{"formula": "MgSn4Te5", "sg": "I4/m", "case": "temperature: 300", "xc": "PET-OMAD, anharmonic (SCPH), on a structure that the potential relaxed and DFT didn't", "lowest static phonon frequency in the supercell at room temperature (SCPH, machine-learned potential) [cm^-1]": 21, "static frequency of the softest cell-doubling mode at room temperature (SCPH, machine-learned potential) [cm^-1]": 27, "anharmonicity measure σ including zero-point motion at room temperature from SCPH with a machine-learned potential": 0.33, "F_vib(300 K, SCPH, MLIP) [meV atom⁻¹]": -71.9, "minimum T with no imaginary phonon modes (SCPH + MLIP) [K]": 0.0, "MLIP-based SCPH anharmonicity σ at room temperature excluding zero-point fluctuations": 0.32}